InGaZnO4 [P2/m], Li on Zn's site next to Si on Ga's site, with its cations ordered, net spin 1 μB at charge +1 and 0 μB at charge 0
functional: HISS + one-dimensional multiphonon theory with HSE06 coupling
remark: other routes probably dominate; such values missed their lab check badly, and real capture can be far faster
direct multiphonon capture cross-section at 300 K (electron capture at charge +1): 1.4e-21 cm²

ZnSe, Zn-site Ti (Ti_Zn), spin state with total moment 0 μB for defect charge +2 and 1 μB for defect charge +1
functional: HSE06 + one-dimensional multiphonon theory
remark: other routes probably dominate; such values missed their lab check badly, and real capture can be far faster
direct multiphonon capture cross-section at 300 K (hole capture at charge +1): 5e-22 cm²
direct multiphonon capture cross-section at 150 K (hole capture at charge +1): 1.8e-22 cm²
direct multiphonon capture cross-section at 450 K (hole capture at charge +1): 7.4e-22 cm²
direct multiphonon capture coefficient at 300 K (hole capture at charge +1): 6.1e-15 cm³/s
activation energy of the capture cross-section near 300 K (hole capture at charge +1): 0.03 eV